Calculated properties

| Crystal | Symmetry | System | Functional | Remark | Result |
|---|---|---|---|---|---|
| polar o-Hf₀.₅Zr₀.₅O₂ with 12.5% of the cations replaced by Ti | - | lattice-matched to the polar phase's (001) plane under +2% biaxial strain, own minimum-energy orientation, cation disorder from a single Hf₁₄Zr₁₄Ti₄O₆₄ SQS | r2SCAN+rVV10 | - | mean Bader charge of Ti 2.36 e; mean Bader charge of Hf 2.73 e; mean Bader charge of Zr 2.69 e; mean Bader charge of O -1.33 e |
| the reaction Rh(hfac)(CO)2* → Rh(CO)2* + hfac* on Rh(100) | - | hfac: hexafluoroacetylacetonate | r2SCAN+rVV10//rev-vdW-DF2 | this method puts whole depositions too far uphill | reaction energy (each species adsorbed separately) 0.18 eV |
| (Ga, V)-codoped t-HfO₂ (P42/nmc) with dopants on 9.38% and 9.38% of cation sites, respectively | - | fully relaxed, single Hf₂₆Ga₃V₃O₆₄ SQS | r2SCAN+rVV10 | not checked against measurements; the tetragonal cell is distorted, and is tetragonal only on average | shortest edge of the pseudocubic cell 5.004 Å; middle edge of the pseudocubic cell 5.031 Å; longest edge of the pseudocubic cell 5.252 Å |
| cluster-model (Si10, H-capped, (111)-like) corner Si(OH)-Si bond under oxidation by H₂O₂ with NH₃ in aqueous solution | - | stepwise oxidation mechanism, with 3 additional explicit waters, etchant as a preformed complex at 1 M | LC-ωPBE-D3(BJ)/SMD//B3LYP-D4 | this method missed its lab check; rough, as its top isn't a saddle | Gibbs energy barrier at 25 °C (largest rise from the reactants or any minimum reached first) 80.9 kJ/mol; log10 of the Eyring rate per bond in s⁻¹ (25 °C, 1 mol/L of preassociated etchant) -1.4 |
| N₂O on the Ti-ended clean TiN(111) slab | - | coverage 1.08 per nm², reacted: split into N2 (on Ti) and O (on Ti), 1 N-O bond opened | vdW-DF2 | the same calculation in r2SCAN+rVV10 missed its lab check; other products may be lower | reactive adsorption energy from the gas (negative if exothermic) -9.15 eV |
| tetragonal SrTiO3 | I4/mcm | Cr on Ti's site, net spin 1 μB at charge +1 and 2 μB at charge 0 | HISS | the carrier changes its orbital on the way; depends on the cell's size; may include a distortion of the host itself; such barriers missed their lab check, and real ones can be far lower | classical capture barrier from the configuration-coordinate curves (electron capture at charge +1) 0.79 eV; Marcus capture barrier (electron capture at charge +1) 0.68 eV; Marcus capture barrier (hole capture at charge 0) 0.03 eV |
| shorted ferroelectric capacitor with P4mm PbZr₀.₅Ti₀.₅O₃(001) meeting the terminal Co plane of CoAl(001) at both interfaces | - | 16 cation planes thick, ending in (Zr,Ti)O2 below and PbO above, ordered alloy, CsCl-type CoAl strained to fit the film, abrupt single-domain model, polarized toward the top interface, planes counted from the interface that the polarization points away from | r2SCAN+rVV10 | not checked against measurements | out-of-plane polar cation-anion offset in cation plane 13 0.33 Å; out-of-plane polar cation-anion offset in cation plane 14 0.41 Å; out-of-plane polar cation-anion offset in cation plane 15 0.35 Å; out-of-plane polar cation-anion offset in cation plane 16 0.26 Å |
| near-interface V_O, amorphous HfO₂ on 1L WS₂ | - | site in the amorphous HfO₂ film, 4.3 Å off interface 2, CN = 4 (Hf) | HSE06+D3(BJ) | one site in one model; this method missed its lab check | isotropic Hf-177 hyperfine coupling of the atom with the most spin (charge state +1) 117.4 MHz |
| InGaZnO₄ in the amorphous state | - | one Ar atom | rev-vdW-DF2 on r2SCAN+rVV10 geometries | not checked against measurements; a learned potential made the glass | solution energy at the lowest site (from the free gas, negative if bound, median over 5 cells) 1.51 eV |
| HfSiO₄ (hafnium(IV) silicate) | I4₁/amd | Asᵢ | DD-RSH-CAM | a lower state may be missing; the carriers may be the host's own; a charge may not be stable; this method missed its lab check | transition level above valence band (-3/-5) 8.44 eV; transition level below conduction band (-3/-5) 0.45 eV |
| reaction Hf(NH2)CpCl* → Hf(NH2)Cl* + (Cp)* on Hf/N-terminated HfN(100) | - | - | harmonic transition-state theory on optB88-vdW//rev-vdW-DF2 | the same calculation in rev-vdW-DF2 missed its lab check on barriers; a much lower path may exist | log10 of the forward rate constant in s⁻¹ (200 °C) 0.0; log10 of the forward rate constant in s⁻¹ (300 °C) 2.3; log10 of the forward rate constant in s⁻¹ (400 °C) 3.9; log10 of the backward rate constant in s⁻¹ (300 °C, per site at unit coverages) 4.0 |
| β-trisilicon tetranitride | P6₃/m | Al_Si-Hᵢ complex, total magnetic moment 0 μB for q = 0 and 1 μB for q = -1, metastable configuration at q = 0 | HSE06 | one charge is never the lowest (negative U) | transition level above valence band (0/-1) 4.61 eV; transition level below conduction band (0/-1) 1.16 eV |
| clean Pt(111) | - | O atom (bonded to O, and to Pt of the surface) of intact adsorbed O2, surface coverage 0.94 nm⁻² | PBEsol ΔSCF on r2SCAN+rVV10 geometries | not checked against measurements | core-level O 1s binding-energy shift (relative to O bonded to 2 H in gaseous H2O, after adding the adsorbate-free surface's work function) -3.24 eV |
| conversion of one adsorbed N₂H₄ to 2 adsorbed NH₂ species on the molybdenum (110) surface precovered by CH₂CHCHCH₂ at an areal density of 1.8 per nm² | - | slab cell with a surface area of 1.12 nm² | optB88-vdW//rev-vdW-DF2 | not checked against measurements; the layer has a lower arrangement that the search missed | reaction energy (each species adsorbed separately) -3.06 eV |
| Si2CN4 | Aea2 | Rh on C's site | r2SCAN with HSE06 band edges | - | zero phonon line (electron capture at charge 0) 2.96 eV; relaxation energy (electron capture at charge 0) 1.17 eV; mean phonon energy (electron capture at charge 0) 69 meV; lower bound on the Huang Rhys factor (electron capture at charge 0) 16.9; classical barrier to nonradiative capture (electron capture at charge 0) 0.68 eV; emission width at 300 K (electron capture at charge 0) 0.72 eV |
| Nb in place of one Ni atom in the top plane of the ferromagnetic Ni(100) surface | - | - | RPBE on rescaled rev-vdW-DF2 geometries | the same calculation in rev-vdW-DF2 missed its lab check on pure metals | substitution energy (Nb taken from solid Nb, Ni returned to ferromagnetic solid Ni) -0.50 eV; segregation energy (from the like site 5.2 Å deep, negative if this site is favored) 0.20 eV |
| deposition of HfSi₂(s) from HfF₄(g) and 8 SiH₃Cl(g), releasing 4 SiCl₂(g), 2 SiF₂(g) and 12 H₂(g) | - | - | rev-vdW-DF2 | this method missed its lab check, putting depositions too far uphill | electronic reaction energy 7.33 eV; reaction free energy with each gas at 1 bar (200 °C) 1.53 eV; reaction free energy with each gas at 1 bar (300 °C) 0.46 eV; reaction free energy with each gas at 1 bar (400 °C) -0.63 eV |
| amorphous In-Zn oxide (In:Zn = 1:3) | - | O atom (bonded to 1 In and 3 Zn; to 2 In and 2 Zn without the defect; 2.68 Å from the defect) at an O vacancy (charge +2; the missing O was bonded to 4 Zn; nearest metals Zn at 1.5 Å, Zn at 1.9 Å, Zn at 2.8 Å, Zn at 2.9 Å and Zn at 3.0 Å) | r2SCAN | not checked against measurements; a learned potential made the glass; includes a lasting rearrangement of the glass; without the cell's charged background, about 0.2 eV higher per unit of positive charge; with the core hole its sign may differ | initial-state O 1s binding-energy shift (relative to its element's mean in the defect-free film) 0.45 eV; initial-state O 1s binding-energy shift (relative to the same atom without the defect) 0.30 eV |
| hydrogen interstitial (H_i) in a-In-Ga-Zn-O with In:Ga:Zn = 2:2:1 | - | Δμ = 0 relative to ½H₂, EF = CBM, sample 6 with 168 atoms | HSE06 (relaxed in HSE06) | a learned potential made the glass; not checked against measurements; includes a lasting rearrangement of the glass | formation energy at the most stable site (charge -1, as a hydroxyl beside two trapped electrons) -0.22 eV |
| a-SiO₂ (4.1 OH/nm²) | - | O atom (in C2H7O3Si; bonded to C and Si) of the adsorbed product of the step O-Si(OMe)3* + H2O → O-Si(OH)(OMe)2* + MeOH (earlier: Si(OMe)4 binds at O-H and loses OMe as MeOH), surface coverage 0.69 nm⁻² | r2SCAN ΔSCF on r2SCAN+rVV10 geometries | not checked against measurements; one small patch, and a learned potential made the glass; the surface is metastable, as it has a lower form; the product may have lower forms | core-level O 1s binding-energy shift (relative to O bonded to C and Si in gaseous Si(OMe)4) 0.02 eV; initial-state part of the O 1s shift (relative to O bonded to C and Si in gaseous Si(OMe)4) 0.47 eV; final-state (screening) part of the O 1s shift (relative to O bonded to C and Si in gaseous Si(OMe)4) -0.45 eV |
| reaction CoCp(CO)2* → Co(cyclo[CCHCHCHCH])(CO)2* + H* on Si-terminated CoSi2(111) precovered with 2.7 N(CH3)2 per nm² | - | slab cell with a surface area of 1.49 nm² | RPBE//rev-vdW-DF2 | - | energy of the transition state relative to the gas-phase reactant 2.00 eV; energy of the transition state less that on the clean surface, both relative to the gas 0.92 eV |
| reaction [Mn(CH₂N₅)(H₂O)₅]⁺(aq) ⇌ [Mn(CH₂N₅)(OH)(H₂O)₄](aq) + H⁺(aq) | - | ligand, in any protonation state: 5-aminotetrazolate | r2SCAN-D4/SMD//B3LYP-D4 with no outer waters and a literature proton hydration energy | the same calculation in ωB97M-V/SMD missed its lab check; the method's mean absolute error on like measurements is 4.0 log units | pKa at 25 °C 12.9 |
| Ru (elemental ruthenium) | P6₃/mmc | ordered alloy with lead at a site fraction x = 1/16 on the ruthenium sublattice, P6̄m2 Ru₁₅Pb simulation cell, zero net charge | r2SCAN | - | mean lattice constant a (of the host's cell) 2.735 Å; mean lattice constant c (of the host's cell) 4.331 Å |
| reaction SiH3N(CH3)2* → N(CH3)2* + SiH3* on Ru/Si-terminated CsCl-type RuSi(110) precovered with 12.3 F per nm² | - | slab cell with a surface area of 0.97 nm² | optB88-vdW//rev-vdW-DF2 | the same calculation in rev-vdW-DF2 missed its lab check on clean surfaces' barriers; the surface itself rearranges; the layer rearranges into a lower form than its reference; an adsorbed state may be short-lived; it may split as it lands; the layer has a lower arrangement that the search missed; counts from the reactant's rearranged layer; the top may be too high, as its layer is in a higher form than the reactant's; may include a further rebuilding of the surface; only an estimate, as no saddle converged | activation barrier from the adsorbed reactant 6.14 eV |